Calculated properties

Task: estimate the r2SCAN+rVV10 result for CrN (I4/mmm) (remark: doubtful).
Answer: D(E) averaged from about 0.4 eV below to about 0.4 eV above E_F 0.098 states/eV per atom

Q: What does vdW-DF-cx give for InAl2GaN3Sb (P1)?
A: The D(E) averaged from about 0.4 eV below to about 0.4 eV above E_F is 0.143 states/eV per atom.

Task: estimate the PBE result for WZrS4 (P-3m1).
Answer: D(E) averaged from about 0.4 eV below to about 0.4 eV above E_F 0.152 states/eV per atom

Task: estimate the r²SCAN result for AlV2O4 (Fd-3m) (started as Imma) (remark: not the ground state).
Answer: D(E) averaged from about 0.4 eV below to about 0.4 eV above E_F 0.435 states/eV per atom and degree of spin polarisation around E_F 99.50 %

Q: What does PBE give for Hf2TiNbN4 (Cmmm)?
A: The D(E) averaged from about 0.4 eV below to about 0.4 eV above E_F is 0.412 states/eV per atom and the total energy with respect to the P2/m-ordered phase is 5.229 meV atom⁻¹.

Q: What does PBE give for LiScZn2O4 (Pmmm) (on the lattice of LiScMn2O4)?
A: The D(E) averaged from about 0.4 eV below to about 0.4 eV above E_F is 0.073 states/eV per atom.

Task: estimate the PBEsol result for Hf6NbC4N3 (R3m) (+2% (11-20) biaxial strain, out-of-plane dimension fixed).
Answer: D(E) averaged from about 0.4 eV below to about 0.4 eV above E_F 0.227 states/eV per atom, elastic strain energy 18.25 meV atom⁻¹ and direction-averaged in-plane stress σ_ip (positive for tension) 11.88 GPa

Task: estimate the LDA result for CuCr2S4 (Fd-3m) (started as I41/amd).
Answer: D(E) averaged from about 0.4 eV below to about 0.4 eV above E_F 0.464 states/eV per atom, degree of spin polarisation around E_F 76.98 % and maximum site-projected spin moment 2.638 μ_B

Q: What does PBEsol give for PtNi5Ge2Si4 (Pm) (under biaxial strain of +1.5% in the (010) plane)?
A: The D(E) averaged from about 0.4 eV below to about 0.4 eV above E_F is 0.294 states/eV per atom and the direction-averaged in-plane stress σ_ip (positive for tension) is 2.418 GPa.

Q: What does r2SCAN+rVV10 give for Fe2CoNi (Pmm2)?
A: The D(E) averaged from about 0.4 eV below to about 0.4 eV above E_F is 0.788 states/eV per atom, the degree of spin polarisation around E_F is -67.21 % and the maximum site-projected spin moment is 2.815 μ_B.

Q: What does PBEsol give for ZrNb5CN5 (P4mm) (-1.6% [001] uniaxial strain)?
A: The D(E) averaged from about 0.4 eV below to about 0.4 eV above E_F is 0.445 states/eV per atom and the uniaxial stress σ (positive in tension) is -10.00 GPa.

Task: estimate the PBE result for V2TaNbO8 (Immm) (+1.6% [001] uniaxial strain).
Answer: D(E) averaged from about 0.4 eV below to about 0.4 eV above E_F 0.507 states/eV per atom, degree of spin polarisation around E_F 86.64 %, maximum site-projected spin moment 1.677 μ_B, elastic strain energy 2.495 meV atom⁻¹ and uniaxial stress σ (positive in tension) 4.743 GPa